Task: estimate the PBEsol (partly with r2SCAN force constants) + T-matrix and Boltzmann transport result for a Si-for-Ga substitution (Si$_\text{Ga}$) in α-gallium oxide (charge +1, no free-carrier scattering, 1e20 defects/cm³) (remark: the same calculation in r2SCAN missed its lab check on dopants that give free carriers; the defect's scattering is probably a little low).
Answer: lattice thermal conductivity at 300 K (perpendicular to c) 14.3 W/(m K) and lattice thermal conductivity at 300 K (along c) 14.8 W/(m K)

Task: estimate the LDA on rescaled PBEsol geometries result for the (112) surface of Al3Sc (L12 structure, unreconstructed, vicinal to (111), second lowest-energy edge termination in PBEsol at midway chemical potentials, whose least coordinated atom is Al with 7 neighbours, with 0.33 fewer Sc atoms per period than the crystal and its terraces would have) (remark: not checked against measurements).
Answer: surface energy (chemical potentials midway between the pure elements' limits) 1.73 J/m2

Task: estimate the r2SCAN-D4//ωB97X-D3(BJ) result for the MoO$_2$F···HF complex in the exit channel of the gas-phase abstraction reaction between MoO$_2$F$_2$ and atomic hydrogen (doublet) (remark: not checked against measurements).
Answer: enthalpy at 298 K relative to the separated reactants -38.2 kJ/mol

Q: What does HSE06 at r2SCAN's lattice give for the complex formed by C on the Si site and a B-for-Si substitution (C$_\text{Si}$–B$_\text{Si}$) in 4H-silicon carbide (4H polytype, charge +1, C1 symmetry, local vibrational mode: the highest of 5 found about its light atoms, mainly a stretch of C-C) (remark: the structure may be metastable in r2SCAN; the structure changed as it relaxed; further local modes may be missing)?
A: The harmonic wavenumber is 1159 cm-1.

Task: estimate the r2SCAN+rVV10 result for an α-PbO$_2$-type (TiO$_2$)_16 cell with 2 × Nd_Ti and 1 × V_O (lowest arrangement found, stress-free) (remark: this method missed its lab check; the rutile cell is partly reconstructed; the rutile cell can't hold a distortion that may lower it; the α-PbO2-type cell is partly reconstructed; these methods wrongly put other TiO2 phases below rutile; the α-PbO2-type cell's phonons weren't tested).
Answer: energy relative to the rutile phase -111.3 meV per formula unit

Task: estimate the optB88-vdW//rev-vdW-DF2 result for C$_2$H$_5$* → C$_2$H$_4$* + H* on Al/Co-terminated CoAl(110) (remark: the same calculation in rev-vdW-DF2 missed its lab check).
Answer: activation barrier from the adsorbed reactant 0.28 eV

Task: estimate the rev-vdW-DF2//r2SCAN+rVV10 result for CO adsorbed on amorphous Si3N4 with 4.3 NH2 and 4.3 NH per nm² (coverage 0.86 per nm², reacted: its C on 1 N and 1 Si, inserted into a surface bond, and in the surface 1 Si-N bond opened) (remark: not checked against measurements; one small patch, and a learned potential made the glass; the surface is metastable, as it has a lower form; other products may be lower).
Answer: reactive adsorption energy from the gas (negative if exothermic) -0.91 eV

Q: What does HISS give for interstitial hydrogen in amorphous gallium zinc oxide (Ga:Zn = 5:1) (174-atom sample no. 1, Fermi level at the conduction band minimum, against ½H2) (remark: a learned potential made the glass; not checked against measurements)?
A: The formation energy at the most stable site (charge +1) is -0.30 eV and the formation energy at the most stable site (charge -1, counting only the hydride at -1) is -0.16 eV.